{"compound": "C", "space_group": "P63/mmc", "system": "graphitic structure, in tension along [2-1-10], other stresses relaxed", "method": "r2SCAN+rVV10", "gap between the layers (at 22.5% tensile strain) [Å]": 3.304, "gap between the layers (at 25% tensile strain) [Å]": 3.281, "gap between the layers (at 27.5% tensile strain) [Å]": 3.253, "gap between the layers (at 30% tensile strain) [Å]": 3.228, "gap between the layers (at 32.5% tensile strain) [Å]": 3.204, "gap between the layers (at 35% tensile strain) [Å]": 3.193}